diamond cubic Si (Fd-3m), Te on Si's site next to a vacancy of Si, charge +1, spin 1/2, about Cs symmetry, nucleus: Si with 3 Si at 2.34 Å, with the most spin / DD-PBE0 on HSE06 geometries (remark: the isotropic part lacks core polarization) / isotropic part of the ²⁹Si hyperfine tensor: -249 MHz / ²⁹Si dipolar hyperfine coupling T (A∥ = a_iso + 2T): -51.6 MHz